First-principles data

r2SCAN+rVV10 gives MoCl5 adsorbed on a full inhibitor layer of iodoethane (bound by EtI → C2H4* + I* + ½ H2; 2.7 per nm²), less one molecule per cell, on W (110), bare (slab cell with a surface area of 1.48 nm²) (remark: the inhibitors move aside, over an unknown barrier; the reference layer relaxed to a lower form) a shortest Cl–W distance between the molecule and the surface (Cl in the molecule, W in the surface) of 2.43 angstrom, a shortest Mo–W distance between the molecule and the surface (Mo in the molecule, W in the surface) of 2.55 angstrom, a z(Mo, precursor) − z(top heavy atom, undisturbed layer) of 0.0 angstrom and a Q_Bader(adsorbate) of -1.75 e.